With r2SCAN, we obtain for GaBa2Si3 (Fmmm, No. 69) an electric field gradient Vzz at Ga of -1.34 ×10²¹ V/m², a Ga-site field-gradient asymmetry parameter of 0.13, a magnitude of the Ga quadrupole coupling constant of 5.56 MHz and a max. NQR freq. (Ga) of 2.79 MHz.

Calculations on Au5La6Ge (Immm, No. 71) with r2SCAN yield an electric field gradient Vzz at Ge of -1.13 ×10²¹ V/m², a Ge-site field-gradient asymmetry parameter of 0.45, a magnitude of the Ge quadrupole coupling constant of 5.35 MHz and a max. NQR freq. (Ge) of 0.878 MHz.

Calculations on PdIrLa2P2O2 (P-4m2, No. 115) with r2SCAN yield an electric field gradient Vzz at La of 5.98 ×10²¹ V/m², a La-site field-gradient asymmetry parameter of 0.34, a magnitude of the La quadrupole coupling constant of 29.8 MHz, a max. NQR freq. (La) of 6.31 MHz, an electric field gradient Vzz at P of -1.90 ×10²¹ V/m² and a P-site field-gradient asymmetry parameter of 0.77.

With r2SCAN, we obtain for CuBaP2 (P2/m, No. 10) an electric field gradient Vzz at Cu of 9.47 ×10²¹ V/m², a Cu-site field-gradient asymmetry parameter of 0.17, a magnitude of the Cu quadrupole coupling constant of 50.4 MHz and a max. NQR freq. (Cu) of 25.3 MHz.

With r2SCAN, we obtain for PdV2Ti2 (I4/mmm, No. 139) an electric field gradient Vzz at Ti of -0.08 ×10²¹ V/m², a Ti-site field-gradient asymmetry parameter of 0.00, a magnitude of the Ti quadrupole coupling constant of 0.453 MHz, a max. NQR freq. (Ti) of 0.097 MHz, an electric field gradient Vzz at V of 3.66 ×10²¹ V/m² and a V-site field-gradient asymmetry parameter of 0.00.

Calculations on Fe2Ni5Pt4 (C2/m) with r2SCAN yield an electric field gradient Vzz at Fe of 0.57 ×10²¹ V/m² and a Fe-site field-gradient asymmetry parameter of 0.70.

Calculations on HfO2 (P2_12_12, No. 18) with r2SCAN yield an electric field gradient Vzz at Hf of 34.4 ×10²¹ V/m², a Hf-site field-gradient asymmetry parameter of 0.33, a magnitude of the Hf quadrupole coupling constant of 2804 MHz and a max. NQR freq. (Hf) of 594 MHz.

Calculations on C13H9Cl2NO3S (P-1, No. 2) with r2SCAN+rVV10 yield an electric field gradient Vzz at N of -8.33 ×10²¹ V/m², a N-site field-gradient asymmetry parameter of 0.45, a magnitude of the N quadrupole coupling constant of 4.12 MHz, a max. NQR freq. (N) of 3.55 MHz, an electric field gradient Vzz at S of 5.74 ×10²¹ V/m² and a S-site field-gradient asymmetry parameter of 0.14.